First-principles data

With HSE06, we obtain for Zr2O2SeS (space group P4mm) a computed band gap of 1.5 eV. With HSE06, we obtain for cubic zirconium pyrovanadate (space group Pa-3) a computed band gap of 4.1 eV. Experimentally, it has an optical gap of 2.05 eV (ceramic, 298 K, UV-vis absorption). With HSE06, we obtain for Ba2LiNaF6 (space group Fm-3m) a computed band gap of 8.5 eV. With HSE06, we obtain for Zr3Ac2O9 (space group P-1) a computed band gap of 5.3 eV.